{"formula": "reaction CHOH(a) → HCO(a) + H(a) on δ-Ni2Si(100), Ni termination, b < a < c axis convention", "xc": "RPBE//rev-vdW-DF2", "remark": "not checked against measurements", "energy change of the surface reaction, each species adsorbed on its own [eV]": -0.40}
{"formula": "a 7-layer stack of WS2 in AbA BcB CaC AbA BcB CaC AbA stacking", "case": "sites lettered from the bottom, anions in capitals", "xc": "LDA", "remark": "not checked against measurements; the LDA lacks long-range dispersion", "binding energy per interface between layers [meV Å⁻²]": 12.10}
{"formula": "Ru(acac)(CO)2 adsorbed on Al-terminated RuAl(100)", "case": "acac: acetylacetonate", "xc": "r2SCAN+rVV10//rev-vdW-DF2", "remark": "the same calculation in rev-vdW-DF2 missed its lab check", "E_f (vs. Ru(s), CH4(g), H2O(g), H2(g)) [eV]": 6.64}
{"formula": "scandium monosilicide(111)", "sg": "Cmcm", "case": "outer planes as cut: Si/Si/Sc/Sc at depths of 0.0/1.7/1.9/2.5 Å, axes: 4.0 × 9.9 × 3.7 Å", "xc": "RPBE//rev-vdW-DF2", "remark": "not checked against measurements", "γ_surf (at mid-range chemical potentials) [J m-2]": 2.01}
{"formula": "surface step Rh(CH2CHCH2)* + O* → Rh* + CH2CHCH2O* on the Rh(111) surface", "xc": "rev-vdW-DF2", "remark": "this method puts whole depositions too far uphill", "energy change of the surface reaction, each species adsorbed on its own [eV]": 0.88}
{"formula": "gaseous Sc(SH)2", "case": "name: bis(sulfanyl)scandium", "xc": "ωB97X-D3(BJ)", "energy of zero-point vibrations [eV]": 0.445, "lowest harmonic vibrational frequency [cm-1]": 43, "highest ν_harm [cm-1]": 2652}
{"formula": "amorphous indium-zinc oxide (1:1 In:Zn)", "case": "Zn atom (bonded to 4 O at 1.88 to 2.30 Å), defect-free, quenched sample 2", "xc": "r2SCAN", "remark": "such values missed their lab check; a learned potential made the glass", "⁶⁷Zn quadrupolar coupling constant C_Q [MHz]": 29.8, "EFG asymmetry parameter η": 0.72}
{"formula": "Ru-decorated Σ5 (210)[001] symmetric tilt GB in face-centred cubic Cu", "case": "substituting for Cu, 7.0 solute atoms per nm²", "xc": "PBEsol", "remark": "the functionals differ on the solute's moment", "Ru solute magnetic moment [μB]": 0.53}
{"formula": "cadmium telluride", "sg": "F-43m", "case": "interstitial copper at an intrinsic stacking fault on the (111) plane, charge +1", "xc": "r2SCAN", "remark": "not checked against measurements", "minimum segregation energy over sites in the planar fault, for the side of the polar fault on which the defect has the lower energy, negative if bound to the fault [eV]": -0.036}
{"formula": "rhombohedral molybdenum disulphide", "case": "Sb-for-Mo substitution, with the pure elements as reservoirs", "xc": "r2SCAN+rVV10 with HSE06 band edges", "remark": "not checked against measurements", "formation energy (E_F = E_g/2) [eV]": 5.36, "equilibrium charge state for a mid-gap Fermi level [e]": -1}
{"formula": "ZrSiO4", "sg": "I41/amd", "case": "interstitial B, in the lowest form on its migration path", "xc": "PBEsol", "remark": "not checked against measurements", "lowest diagonal component of the elastic dipole tensor in its principal axes, for charge state +3 and a Fermi level at the valence band edge (positive if it swells the crystal) [eV]": 2.8, "second-largest principal value of the elastic dipole tensor P_ij at q = +3 with the Fermi level at the valence band edge (positive sign for expansion) [eV]": 7.2, "largest principal value of the elastic dipole tensor in charge state +3 with the Fermi level at the VBM (positive for lattice expansion) [eV]": 12.2}
{"formula": "an isolated pair of neutral F and Tl atoms", "case": "lowest electronic state found, relative to the separate atoms", "xc": "scalar-relativistic LDA", "remark": "not checked against measurements; lacks spin-orbit coupling, which matters here", "interaction energy at a separation of 0.9 Å [eV]": 133.8, "interaction energy at a separation of 1 Å [eV]": 83.31, "interaction energy at a separation of 1.1 Å [eV]": 50.94, "interaction energy at a separation of 1.2 Å [eV]": 29.40, "interaction energy at a separation of 1.3 Å [eV]": 15.51, "interaction energy at a separation of 1.4 Å [eV]": 6.717}
{"formula": "gaseous TaO(OMe)2", "case": "name: dimethoxooxotantalum", "xc": "ωB97X-D3(BJ)", "shortest distance from the central tantalum atom to a ligand oxygen atom [Å]": 1.725, "longest center-to-ligand Ta–O distance [Å]": 1.895, "smallest ∠(O–Ta–O) [°]": 115, "maximum bond angle θ(O-Ta-O) [°]": 123}
{"formula": "formation of adsorbed carbon and boron atoms from adsorbed BC on aluminum-terminated Al3Ta(110)", "xc": "optB88-vdW//rev-vdW-DF2", "remark": "the same calculation in rev-vdW-DF2 missed its lab check", "forward activation barrier from the adsorbed reactant [eV]": 2.13}
{"formula": "In2O3 (amorphous)", "case": "O atom (neighbours In at 2.08 Å (which has 5 O), In at 2.09 Å (6 O), In at 2.21 Å (5 O); 3.62 Å from the defect) at an O vacancy holding one H (charge +1; as H on metal; the missing O was bonded to 3 In; nearest metals In at 2.1 Å, In at 2.3 Å, In at 3.1 Å, In at 3.7 Å and In at 3.9 Å)", "xc": "HSE06 ΔSCF on r2SCAN geometries", "remark": "not checked against measurements; a learned potential made the glass; includes a lasting rearrangement of the glass; without the cell's charged background, about 0.2 eV higher per unit of positive charge", "O 1s XPS binding energy shift vs. the mean over O atoms in the defect-free film [eV]": -0.27}
{"formula": "non-crystalline In–Ga–Zn oxide with [In]:[Ga]:[Zn] = 4:1:1", "case": "O atom (of a hydroxyl; neighbours In at 2.17 Å (which has 5 O), In at 2.24 Å (6 O), In at 2.33 Å (6 O); H at 0.977 Å; 0.98 Å from the defect) at interstitial H (charge +1; as a hydroxyl; nearest metals In at 2.5 Å, In at 2.6 Å, In at 2.8 Å, Ga at 3.1 Å and In at 3.1 Å), 1 eV broadening, energy scale calibrated to ZnO's measured peak", "xc": "r2SCAN with half a core hole", "remark": "such values missed their lab check; a learned potential made the glass", "photon energy at which the O K-edge absorption cross section first reaches 0.25 Mb [eV]": 533.69, "O K-edge absorption centroid position in the 528–548 eV window [eV]": 539.62, "O K-edge NEXAFS peak position (1st of 2) [eV]": 535.5, "energy position of oxygen K-edge XANES peak 2 of 2 [eV]": 539.1}